{"formula": "bromine–lanthanum neutral-atom pair in isolation", "case": "lowest-energy state found, with respect to the isolated atoms", "xc": "scalar-relativistic CCSD(T)", "remark": "not checked against measurements", "V(r = 0.4 Å) [eV]": 5305.7, "V(r = 0.45 Å) [eV]": 3760.4, "V(r = 0.5 Å) [eV]": 2763.5, "V(r = 0.7 Å) [eV]": 954.5, "V(r = 0.8 Å) [eV]": 576.7, "V(r = 0.9 Å) [eV]": 366.7}
{"formula": "clean W(110) surface", "case": "O atom (bonded to H and C, and to W of the surface) of intact adsorbed EtCOOH, θ = 0.88 nm⁻²", "xc": "r2SCAN ΔSCF on r2SCAN+rVV10 geometries", "remark": "its lab check passed, but had no case like this", "Fermi-referenced O 1s XPS binding energy calibrated to a single measured peak [eV]": 533.30}
{"formula": "amorphous AlOF (a-AlOF)", "case": "reaction Al(OCH3)* + F* + Si(CH3)3(OCH3)(g) → Al(OCH3)2* + SiF(CH3)3(g) at a top Al atom (originally bonded to 4 F and 2 O), rebuilt surface geometry, in-plane cell area 1.39 nm²", "xc": "ωB97M-V//r2SCAN+rVV10", "remark": "not checked against measurements; one site of one small amorphous model", "ΔE_uptake of the ligand [eV]": -0.46}
{"formula": "AuAl2", "sg": "Fm-3m", "case": "one Cl atom captured by the Al monovacancy", "xc": "RPBE on rescaled r2SCAN geometries", "remark": "not checked against measurements", "log10 of the vacancy-to-host-atom ratio at which half of the chlorine is trapped at 100 °C": -26.9, "log10 of the vacancy-to-host-atom ratio at which half of the chlorine is trapped at 400 °C": -14.6, "log10 of the vacancy-to-host-atom ratio at which half of the chlorine is trapped at 800 °C": -8.9}
{"formula": "Al", "sg": "Fm-3m", "xc": "RPBE + transition-state theory with r2SCAN vibrations", "remark": "the same calculation in r2SCAN missed its lab check on diffusion in compounds, but not in pure metals", "-d ln D/d(1/k_BT) at 300 °C, D being the net-transport (not tracer) diffusivity of Al [eV]": 1.26, "base-10 logarithm of the net-transport diffusion coefficient of aluminum, as distinct from its tracer value, in cm²/s at 100 °C": -17.8, "base-10 logarithm of the net-transport diffusion coefficient of aluminum, as distinct from its tracer value, in cm²/s at 300 °C": -11.9, "base-10 logarithm of the net-transport diffusion coefficient of aluminum, as distinct from its tracer value, in cm²/s at 400 °C": -10.2}
{"formula": "pre-reaction adduct of CH3C(O)OH with the OSiH2OSiH2OSiH2OSiH2 ring en route to CH3C(O)OSiH2OSiH2OSiH2OSiH2OH in the gas phase", "case": "singlet; second reactant: a molecular model of a siloxane ring of four Si; surface modeled: silica", "xc": "r2SCAN-D4//ωB97X-D3(BJ)", "remark": "not checked against measurements", "H − H(separated reactants) at 298 K [kJ mol⁻¹]": -35.5}
{"formula": "bare Co(0001)", "case": "reaction [C4H7O]* + HfCl4 → Cl* + [C4H7O]HfCl3* at a full inhibitor layer of butanal (bound by butanal → C4H7O* + ½ H2; 6.1 per nm²), 1.47 nm² cell", "xc": "optB88-vdW//r2SCAN+rVV10", "remark": "not checked against measurements; a higher saddle may lie on the way; the top may be a constrained point on the way into the layer", "apparent barrier (transition state vs. separated reactants) [eV]": 2.56}
{"formula": "SiF3N(CH3)2* → SiF2N(CH3)2* + F* on the Si-terminated tetragonal MoSi2(112) surface", "xc": "RPBE//rev-vdW-DF2", "remark": "not checked against measurements", "Δ_rE for separately adsorbed species [eV]": -0.95}
{"formula": "P42/nmc Hf0.5Zr0.5O2 containing 12.5 cation% Y, 6.25 cation% Ce and compensating vacancies on 3.12% of O sites", "case": "fully relaxed Hf13Zr13Y4Ce2O62 supercell, one special quasi-random structure", "xc": "DFT (LDA)", "remark": "the tetragonal cell is distorted, and is tetragonal only on average; nearer to cubic than to tetragonal", "shortest pseudocubic lattice parameter [Å]": 5.083, "intermediate edge length of the pseudocubic cell [Å]": 5.091, "longest cell edge in the pseudocubic setting [Å]": 5.097}
{"formula": "gaseous Mo(N2)", "case": "name: (dinitrogen)molybdenum", "xc": "ωB97M-V//ωB97X-D3(BJ)", "Mo 5s contribution to the orbital from which the electron is removed in vertical ionisation [%]": 96, "√⟨r²⟩ of the orbital emptied upon vertical ionization [Å]": 2.0}
{"formula": "a single W adatom on Cu(100) under 1.5% of biaxial compression", "xc": "DFT (PBEsol)", "remark": "the same calculation in r2SCAN+rVV10 missed its lab check on metal adatoms; functionals disagree on its spin", "adsorption energy relative to the free atom (negative = bound) [eV]": -4.135}
{"formula": "gaseous (3-aminopropyl)triethoxysilane (APTES)", "case": "N atom (bonded to 2 H and C), isolated molecular species", "xc": "HSE06 ΔSCF on r2SCAN+rVV10 geometries", "N 1s binding energy (referenced to the vacuum level, calibrated to one measured line) [eV]": 404.56, "N 1s chemical shift referenced to the nitrogen atom bonded to 3 H in the free NH3 molecule [eV]": -0.96}
{"formula": "Ni substituting for Ru at the Σ3 (112)[1-10] symmetric tilt grain boundary in RuAl with the CsCl structure", "case": "solute at the Ru site with the most free volume, 1 atom per 0.87 nm²", "xc": "DFT (r2SCAN)", "remark": "not checked against measurements; the host has moments that may be an artifact", "segregation energy relative to a substitutional site in bulk RuAl (negative = favorable segregation) [eV]": 0.21}
{"formula": "rutile cell of 8 TiO2 formula units in which tellurium replaces 4 of the titanium atoms", "case": "stress-free P1 structure, single quasirandom configuration, undistorted rutile axes chosen so that a ≤ b", "xc": "PBEsol on r2SCAN+rVV10 geometries", "remark": "this method missed its lab check; functionals give different forms of the rutile cell", "optical dielectric constant ε_opt (E ∥ a)": 6.16, "relative permittivity at optical frequencies for E ∥ b": 6.23, "optical dielectric constant along the c axis": 7.10}
{"formula": "NiSi", "sg": "Pnma", "case": "O atoms randomly occupying interstitial sites, 12.0 for every 100 atomic sites of the perfect crystal", "xc": "DFT (PBEsol)", "remark": "a cell changed shape, which a film might not allow; not fully relaxed", "typical d_NN(O–O) [Å]": 3.03, "typical interatomic distance from oxygen to the closest nickel atom [Å]": 2.02, "typical interatomic distance from oxygen to the closest silicon atom [Å]": 1.70, "typical d_NN(Ni–Ni) [Å]": 2.52, "typical interatomic distance from nickel to the closest silicon atom [Å]": 2.24, "typical d_NN(Si–Si) [Å]": 2.67}
{"formula": "4H-SiC", "case": "Ti on the Si site paired with a vacancy on the Si sublattice (Ti_Si–V_Si), 4H polytype, charge -3, spin 1/2, on the hexagonal site of Si and the quasi-cubic site of Si, about C1 symmetry, nucleus: Si with 4 C at 1.83 to 1.91 Å, 1.83 Å from the atom with the most spin, the lower in isotropic coupling's size of 2 such", "xc": "PBEsol on HSE06 geometries", "Voronoi atomic spin population ρ [electrons]": 0.013}